Simulation summary

Crystal; System; Method; Remark; Result
isolated slab with 8 metal-atom layers built from bulk P42/nmc Hf0.5Zr0.5O2 in the (112) orientation; Miller indices referred to a 3.6 × 3.6 × 5.2 Å cell, alternating Hf and Zr planes, 1 O each replaced by 2 Cl per surface per 37 Å² cell; r2SCAN+rVV10; "not checked against measurements; the film left that phase as it relaxed, and what it became depends on the search"; "deviation of the cation interplanar spacing d_1,2 from its bulk value (planes indexed from the surface, averaged over the two film surfaces) -15.6 %; deviation of the cation interplanar spacing d_2,3 from its bulk value (planes indexed from the surface, averaged over the two film surfaces) 15.2 %; deviation of the cation interplanar spacing d_3,4 from its bulk value (planes indexed from the surface, averaged over the two film surfaces) -12.4 %; deviation of the cation interplanar spacing d_4,5 from its bulk value (planes indexed from the surface, averaged over the two film surfaces) 13.6 %"
polar o-phase (Pca21) ZrO2 (101) film with 8 layers of metal ions and vacuum on both sides; c-axis polarization, per 37 Å² cell: 1 extra F⁻ on the positive side, 1 extra H⁺ on the negative side; r2SCAN+rVV10; not checked against measurements; "cation interlayer relaxation Δd_1,2 vs. bulk (counted from the P+ surface) -8.5 %; cation interlayer relaxation Δd_2,3 vs. bulk (counted from the P+ surface) 0.5 %; cation interlayer relaxation Δd_3,4 vs. bulk (counted from the P+ surface) 0.0 %; cation interlayer relaxation Δd_4,5 vs. bulk (counted from the P+ surface) 0.5 %; cation interlayer relaxation Δd_5,6 vs. bulk (counted from the P+ surface) -1.8 %; cation interlayer relaxation Δd_6,7 vs. bulk (counted from the P+ surface) 5.1 %"
polar o-phase (Pca21) HfO2 (011) film with 8 layers of metal ions and vacuum on both sides; polarization along c, per 37 Å² cell: 3 H2O on each side, 1 H⁺ removed from the positive side and added to the negative side; r2SCAN+rVV10; not checked against measurements; "cation interlayer relaxation Δd_1,2 vs. bulk (counted from the P+ surface) -6.2 %; cation interlayer relaxation Δd_2,3 vs. bulk (counted from the P+ surface) 2.9 %; cation interlayer relaxation Δd_3,4 vs. bulk (counted from the P+ surface) -1.1 %; cation interlayer relaxation Δd_4,5 vs. bulk (counted from the P+ surface) 0.5 %; cation interlayer relaxation Δd_5,6 vs. bulk (counted from the P+ surface) -0.4 %; cation interlayer relaxation Δd_6,7 vs. bulk (counted from the P+ surface) 1.3 %"
free-standing rutile (P42/mnm) GeO2(101) slab with 6 cation layers; pristine surfaces, ε_biaxial = -2%; r2SCAN+rVV10; this method missed its lab check; "deviation of the cation interplanar spacing d_1,2 from its bulk value (planes indexed from the surface, averaged over the two film surfaces) -1.9 %; deviation of the cation interplanar spacing d_2,3 from its bulk value (planes indexed from the surface, averaged over the two film surfaces) 0.6 %; deviation of the cation interplanar spacing d_3,4 from its bulk value (planes indexed from the surface, averaged over the two film surfaces) -0.3 %"
freestanding anatase (I41/amd) TiO2 (001) slab with 8 cation layers; zero adsorbate coverage; r2SCAN+rVV10; this method missed its lab check; "deviation of the cation interplanar spacing d_1,2 from its bulk value (planes indexed from the surface, averaged over the two film surfaces) -2.7 %; deviation of the cation interplanar spacing d_2,3 from its bulk value (planes indexed from the surface, averaged over the two film surfaces) 0.4 %; deviation of the cation interplanar spacing d_3,4 from its bulk value (planes indexed from the surface, averaged over the two film surfaces) -0.2 %; deviation of the cation interplanar spacing d_4,5 from its bulk value (planes indexed from the surface, averaged over the two film surfaces) -0.4 %"
(100)-cut slab of B1-AlN (Fm-3m) with 5 cationic layers and vacuum on both sides; zero adsorbate coverage; r2SCAN+rVV10; this method missed its lab check; "deviation of the cation interplanar spacing d_1,2 from its bulk value (planes indexed from the surface, averaged over the two film surfaces) -1.7 %; deviation of the cation interplanar spacing d_2,3 from its bulk value (planes indexed from the surface, averaged over the two film surfaces) 0.4 %"
free-standing α-Al2O3(01-12) slab (corundum, R-3c) with 8 cation layers; indices for (a, b, c) = (4.8, 4.8, 13.0) Å, substitutional NH on O sites, 1 per 24 Å² on each side; r2SCAN+rVV10; not checked against measurements; "deviation of the cation interplanar spacing d_1,2 from its bulk value (planes indexed from the surface, averaged over the two film surfaces) -9.1 %; deviation of the cation interplanar spacing d_2,3 from its bulk value (planes indexed from the surface, averaged over the two film surfaces) 2.5 %; deviation of the cation interplanar spacing d_3,4 from its bulk value (planes indexed from the surface, averaged over the two film surfaces) -0.9 %; deviation of the cation interplanar spacing d_4,5 from its bulk value (planes indexed from the surface, averaged over the two film surfaces) 0.1 %"
free-standing (0001) film of 4 cation layers cut from hexagonal (P-3m1) La2O3; 2×2 slab supercell, top and bottom each binding 5 H2O per 53 Å² cell, (hkl) in the 3.9 × 3.9 × 6.1 Å setting; r2SCAN+rVV10; "not checked against measurements; the film left that phase as it relaxed, and what it became depends on the search; the phase may yet survive in DFT"; "deviation of the cation interplanar spacing d_1,2 from its bulk value (planes indexed from the surface, averaged over the two film surfaces) 14.5 %; deviation of the cation interplanar spacing d_2,3 from its bulk value (planes indexed from the surface, averaged over the two film surfaces) 1.1 %"